{"compound": "KC2O2N5", "space_group": "P-1", "method": "r²SCAN", "elastic constant C45 [GPa]": 1.4, "elastic constant C46 [GPa]": -1.4, "elastic constant C56 [GPa]": -2.2}
{"compound": "perovskite PbRuO3", "space_group": "Pnma", "method": "r²SCAN", "Drude plasma energy ħΩ_p [eV]": 2.79, "RMS Fermi velocity [×10⁵ m/s]": 3.77, "ρλ [×10⁻¹⁶ Ω m²]": 25.1, "lowest Drude plasma frequency [eV]": 2.62, "plasma frequency along the direction where it is highest [eV]": 2.95, "ρλ product along the best axis [×10⁻¹⁶ Ω m²]": 24.0}
{"compound": "Rb2Os3TaO12", "space_group": "R-3m", "method": "r2SCAN shifted to the HSE06 gap", "theoretical blueshift of the absorption onset from the bandgap [eV]": 0.01, "lowest photon energy with direct absorption coefficient α_dir ≥ 10 μm⁻¹ [eV]": 1.01, "direct-transition absorption coefficient α(589 nm) [per μm]": 51, "ideal solar cell efficiency for a 0.5 μm thick absorber with direct absorption only [%]": 31.0}
{"compound": "C10H8N4O2", "space_group": "P21/c", "method": "r2SCAN+rVV10 shifted to the HSE06 gap", "refractive index n (λ → ∞)": 2.04, "ion-clamped dielectric constant": 4.18, "optical constant n at 589 nm": 2.49, "optical anisotropy Δn in the long-wavelength limit": 0.900, "birefringence at a wavelength of 589 nm": 1.541, "lowest photon energy with direct absorption coefficient α_dir ≥ 1 μm⁻¹ [eV]": 2.32}
{"compound": "CsAg2YBr6", "space_group": "R3", "method": "r2SCAN+rVV10", "volume [Å3/atom]": 31.8}
{"compound": "C13H13FN2OS", "space_group": "P-1", "method": "r2SCAN+rVV10", "elastic constant C44 [GPa]": 7.0, "elastic constant C55 [GPa]": 3.3, "elastic constant C66 [GPa]": 5.2, "elastic constant C14 [GPa]": 0.0, "elastic constant C15 [GPa]": 0.1, "elastic constant C16 [GPa]": 1.4}
{"compound": "NaAlP2O7", "space_group": "P21/c", "method": "r²SCAN", "first-order pressure coefficient of the electronic gap [meV/GPa]": 60.5, "theoretical derivative of the band gap with respect to ln V [eV]": -5.82, "theoretical volume deformation potential of the minimum direct band gap [eV]": -5.82, "bulk modulus −V(∂P/∂V) [GPa]": 96.2}
{"compound": "Tb2ZrS5", "space_group": "Pnma", "method": "HSE", "remark": "4f levels left out", "theoretical E_g (direct) [eV]": 1.97}
{"compound": "Nb2VSe4", "space_group": "C2/m", "method": "r²SCAN", "Drude plasma energy ħΩ_p [eV]": 1.59, "RMS Fermi velocity [×10⁵ m/s]": 2.52, "ρλ [×10⁻¹⁶ Ω m²]": 52.8, "lowest Drude plasma frequency [eV]": 1.01, "plasma frequency along the direction where it is highest [eV]": 2.17, "ρλ product along the best axis [×10⁻¹⁶ Ω m²]": 32.0}
{"compound": "Y6Ir2In", "space_group": "Immm", "method": "r²SCAN", "N(E_F) with SOC [per eV per atom]": 0.72}
{"compound": "YAm4N5", "space_group": "I4/m", "method": "HSE", "theoretical electronic band gap [eV]": 0.00}
{"compound": "BaPdZn2Ga", "space_group": "P4/mmm", "method": "r²SCAN", "magnetization [T]": 0.035, "spin polarization at E_F [%]": -16}
{"compound": "SrAu2F12", "space_group": "P-4m2", "method": "r2SCAN+rVV10", "average electron effective mass [mₑ]": 1.90}
{"compound": "Li4CuNi3O8", "space_group": "C2/m", "method": "r2SCAN+U shifted to the HSE06 gap", "refractive index n (λ → ∞)": 2.42, "ion-clamped dielectric constant": 5.87, "optical constant n at 589 nm": 2.77, "optical anisotropy Δn in the long-wavelength limit": 0.583, "birefringence at a wavelength of 589 nm": 0.634, "lowest photon energy with direct absorption coefficient α_dir ≥ 1 μm⁻¹ [eV]": 2.29}
{"compound": "CsPbNpCl6", "space_group": "Imma", "method": "r2SCAN+U", "theoretical E_g (direct) [eV]": 2.81, "theoretical fundamental gap including spin–orbit effects [eV]": 2.04}
{"compound": "CuNiMnTe3", "space_group": "P21/m", "method": "r2SCAN+rVV10", "formation energy [eV atom⁻¹]": -0.24}